* 4H-silicon carbide, diffusion of interstitial As, singly positive, unpaired electrons: 2: RPA+ on r²SCAN's orbitals (remark: If the spin changes on the way, to 0 unpaired electrons, the barrier in HSE06 could be as low as 3.06 eV; The program warned of lost_moment; this method missed its lab check) migration barrier (within the (0 0 1) plane) 2.97 eV